1. Sn (space group Cmmm): PBEsol+D3(BJ) (remark: doubtful: it relaxed to a cell whose proportions differ from the given one's by over 8%) density of electronic states g(E) within roughly 0.2 eV on either side of the Fermi level 0.513 states/eV per atom, Fermi-surface average of vF 13.87 10⁵ m/s
2. STeTi, 2D sheet, +3% uniaxial strain along a shortest lattice vector, other dimensions held: PET-OMat-S (machine-learned potential) total energy per atom referenced to zero strain 4.640 meV per atom, uniaxial stress (tension positive) 1.370 N/m
3. InGaO3 (space group P63/mmc): SevenNet-0 (machine-learned potential) (remark: without LO-TO splitting) highest optical phonon frequency at Γ 603 1/cm
4. Hf3ZrN4 (space group C2/m), -1.5% uniaxial strain along [010]: DFT (r2SCAN) length of lattice vector a 10.69 Å, cell parameter along the b axis 3.153 Å, unit-cell parameter c 5.577 Å, ρ_calc 12.26 g cm⁻³, mean distance to the closest neighbouring atom 2.242 Å, shortest N–X distance (X in the first shell) 2.222 Å
5. GeBi2SeTe3 (space group Imm2): DFT (PBEsol) volume per atom 32 Å3/atom
6. Mo7N8W (space group P3m1): MACE-MPA-0 (machine-learned potential) elastic constant C44 198.8 GPa, Poisson's ratio (Hill) 0.275, aggregate compressional wave velocity VP 7.912 km s⁻¹, vt (polycrystal) 4.411 km s⁻¹, elastic Debye temperature θD 680.0 K
7. CuTaO3 (space group R-3c): vdW-DF-C09 volume per atom 11 Å3/atom
8. MoNbS3Se (space group P3m1), +1% uniaxial strain along [1-100]: PBE+D3(BJ) volume per atom 19 Å3/atom
9. Al6TaTi (space group P4/mmm), -0.5% biaxial strain in the (001) plane: PET-MAD-S 1.6 (machine-learned potential) volume per atom 15 Å3/atom
10. Al2AsP (space group Cm): DFT (r2SCAN) (remark: doubtful) average electron effective mass 0.32 m_0
11. Cd2HfTiO6 (space group R3), +2% biaxial strain in the (0001) plane: DFT (PBEsol) volume per atom 12 Å3/atom
12. IPZr, 2D sheet: DFT (r2SCAN) average electron effective mass 0.62 m_0
13. CSi2 (space group P3m1): DFT (PBE) bulk modulus 133 GPa
14. O2Si (space group P6222), +3% biaxial strain in the (10-10) plane: non-SCC DFTB (tight binding) lowest ω_opt(Γ) (< 0 if imaginary) 54.41 1/cm
15. MoSe8W3 (space group Pmm2), -1.6% uniaxial strain along [100]: rev-vdW-DF2 longest Mo–X distance (X = first-shell neighbor) 2.549 Å, average strain perpendicular to the loading direction 0.297 %
16. chalcopyrite MgP2Si (space group I-42d): DFT (PBEsol) ρ_calc 2.292 g cm⁻³, mean distance to the closest neighbouring atom 2.322 Å, length of lattice vector a 5.735 Å, unit-cell parameter c 10.08 Å, mean distance between the phosphorus site and the 4 closest atoms 2.395 Å [measured: density = 2.296 g/cm³ (chalcopyrite, X-ray), a = 5.72, c = 10.12 Å (chalcopyrite, 298 K)]
17. AlAsGaSb (space group Pmm2): DFT (PBE) (remark: without LO-TO splitting) highest optical phonon frequency at Γ 333 1/cm
18. Al2AsGa2N3 (space group Pm): PBEsol+D3 density of electronic states g(E) within roughly 0.2 eV on either side of the Fermi level 0.054 states/eV per atom
19. CuRh (space group R-3m): DFT (PBE) ΔEf 0.1 eV atom⁻¹
20. orthorhombic GePt: PET-OMat-S (machine-learned potential) (remark: without LO-TO splitting) highest optical phonon frequency at Γ 239 1/cm
21. Li2Si (space group R-3m), -3% uniaxial strain along [0001]: DFT (PBEsol) volume per atom 16 Å3/atom
22. FeIr3 (space group Pm-3m): DFT (LDA) (remark: not the ground state) magnetization M 0.4 μB per atom
23. β-AlCo, +1% biaxial strain in the (110) plane, other dimensions held: DFT (PBE) lowest ω_opt(Γ) (< 0 if imaginary) 307.7 1/cm
24. Li2S4SnSr (space group I-42m), at 2 GPa: optB88-vdW average electron effective mass 0.73 m_0